## cubic cesium hexachlororhenate in Fm-3m, Te-on-Cl substitution (TeCl), 1/24 substitution
GGA-PBEsol results
net spin magnetisation per cell: 11 Bohr magnetons
maximum local spin moment: 2.282 Bohr magnetons

## monoclinic SnMgO2 in P2_1/m, Sb-on-Sn substitution (SbSn), 1/8 substitution
r²SCAN results
remark: doubtful: the moment doesn't fit the electron count, so bands are partly filled on this k-mesh
net spin magnetisation per cell: 0.556 Bohr magnetons
maximum local spin moment: 0.028 Bohr magnetons